Simulation summary

Crystal & Space group & expt. & Method & Result \\
\hline
C8H18BrLiN2O4 & No. 43 & - & r2SCAN+rVV10 & bulk modulus K 15 GPa \\
CrSnSbO6 & P-31c & - & DFT-HSE06 & theoretical smallest direct gap 3.13 eV; theoretical band gap including spin-orbit coupling 2.88 eV \\
scheelite-type WEuO4 & - & electronic permittivity = 3.24 (scheelite type) & r2SCAN shifted to the HSE06 gap & refractive index n (λ → ∞) 2.44; optical permittivity ε_opt 5.96; refractive index at 589 nm 2.16; birefringence in the long-wavelength limit 0.111; optical birefringence at 589 nm 0.526; direct absorption edge (α = 1 μm⁻¹) 1.74 eV \\
Cs2KFeC6N6 & No. 14 & - & r2SCAN shifted to the HSE06 gap & direct absorption edge (α = 1 μm⁻¹) 3.20 eV; theoretical onset energy in excess of the band gap Eg 0.05 eV; direct absorption edge (α = 10 μm⁻¹) 4.81 eV; α at 589 nm (direct transitions only) 0.00 per μm; theoretical maximum power conversion efficiency of a 0.5 μm thick solar cell from direct absorption 0.4 % \\
GaCsF4 & No. 123 & - & DFT-r2SCAN & energy separation between the two highest valence bands 0.00 eV \\
BaGaF5 & P21 & - & DFT-r2SCAN & number of 2p electrons per fluorine atom in filled states 5.7; mean energy of the filled fluorine 2p states measured from the valence band edge -1.44 eV \\
Zn6VO16P3 & No. 1 & - & DFT-r2SCAN & energy separation between the two highest valence bands 0.01 eV \\
Sn4Zr2HfSb2 & No. 5 & - & DFT-r2SCAN & theoretical energy band gap 0.00 eV \\